{"formula": "La2CoSn", "sg": "Pnma", "xc": "AM05", "net spin moment [μB/atom]": 0.12}
{"formula": "Fe2Co3Pd2", "sg": "C2/m, #12", "xc": "GGA-PBEsol", "net spin moment [μB/atom]": 1.59}
{"formula": "HfFe2Pd9", "sg": "P4/mmm", "case": "+1% biaxial strain in the (110) plane", "xc": "HSE12s", "net spin moment [μB/atom]": 0.77}
{"formula": "CuMn2O4 (copper manganite)", "sg": "Fd-3m, #227", "case": "parallel spins", "xc": "MS2", "net spin moment [μB/atom]": 0.71}
{"formula": "TiCoCu", "sg": "I4mm, #107", "case": "at 7.5 GPa", "xc": "MS-B86bl", "net spin moment [μB/atom]": 0.20}
{"formula": "C6H6Cl6FeO9Ru2", "sg": "P-1, #2", "case": "at 1 GPa", "xc": "DD-RSH-CAM", "net spin moment [μB/atom]": 0.13}
{"formula": "Cs2CuVO4", "sg": "Cmc2_1, #36", "xc": "r²SCAN", "net spin moment [μB/atom]": 0.00}
{"formula": "Co2PtIr2Al3", "sg": "Pmm2, #25", "case": "at the lattice parameters of Co2PtNi2Al3", "xc": "r²SCAN", "net spin moment [μB/atom]": 0.17}
{"formula": "Rb3CrTe4", "sg": "I-43m", "xc": "LDA", "net spin moment [μB/atom]": 0.13}
{"formula": "CuHf", "sg": "Pm-3m, #221", "xc": "r²SCAN", "remark": "doubtful", "net spin moment [μB/atom]": 0.00}
{"formula": "IrCoPb2", "sg": "P4/mmm, #123", "xc": "r²SCAN+SOC", "net spin moment [μB/atom]": 0.49}
{"formula": "K2H4FeS2O10", "sg": "P-1, #2", "xc": "r²SCAN", "net spin moment [μB/atom]": 0.21}